First-principles data

compound, symmetry, system, method, remark, result
Pb6Te3SeBr4, #1, -, PET-MAD-S 1.6 (machine-learned potential), -, mean atomic volume 37.9 Å3/atom
ordered Zr0.5Ti0.5I2, #8, -, OFR2, doubtful: the gap is so narrow that the bands may be crossed or inverted, calculated lowest direct band-gap energy E_dir 0.276 eV
CaOCl, C2/m, "sheet, 2 layers", HISS, -, calculated VBM–CBM gap 6.27 eV
Mg2SnSiP4, #82, "(1 0 0) facet, d_slab = 14.5 Å", DFT-r2SCAN, -, surface energy σ 1.05 J/m²
MgPd3P, P21/m, "(010) surface, 7.8 Å film", r2SCAN+rVV10, -, density of states within about 0.2 eV of the Fermi energy 0.508 states/eV per atom
MnNi2Ga3, #123, -, DFT-PBEsol, -, density of states within about 0.2 eV of the Fermi energy 0.420 states/eV per atom; spin polarization near EF -1.73 %; Hill-averaged shear modulus GH 63.87 GPa; isotropic Young's modulus in the Voigt–Reuss–Hill (VRH) scheme 170.0 GPa; C11 253.5 GPa; C12 103.0 GPa
Hf2NbVN4, #8, "(0 1 0) facet, d_slab = 4.7 Å", DFT-r2SCAN, -, work function 3.55 eV
MgV2HfO6, #146, "Zr atom occupying a Hf lattice site, 1-in-4 replacement", PBE0-1/3, -, calculated HOMO-LUMO gap 4.361 eV; total spin moment per cell 16 Bohr magnetons; highest spin moment of any atom 1.678 Bohr magnetons